{"formula": "Ti2CuAl", "sg": "P3m1", "case": "Zn_Al (next to 6 Al, 3 Cu and 3 Ti), 1 in every 8 substituted", "xc": "HSE06 hybrid DFT", "remark": "doubtful: the cells may differ in a second way, such as a distortion that only some of them made, so their differences needn't come from the stated change", "density of states within about 0.4 eV of the Fermi level [states/eV per atom]": 0.546}
{"formula": "VW2CN2", "sg": "P-6m2", "case": "neutral V vacancy, 24-atom cell", "xc": "r2SCAN+rVV10", "density of states within about 0.4 eV of the Fermi level [states/eV per atom]": 0.321}
{"formula": "6R-tantalum disulphide", "case": "Te_Ta (site 2 of 2), 1 in every 8 substituted", "xc": "optB88-vdW", "density of states within about 0.4 eV of the Fermi level [states/eV per atom]": 0.453}
{"formula": "Nb4AuSiC2", "sg": "P-6m2", "case": "P_C, 1 in every 8 substituted", "xc": "AM05", "density of states within about 0.4 eV of the Fermi level [states/eV per atom]": 0.516}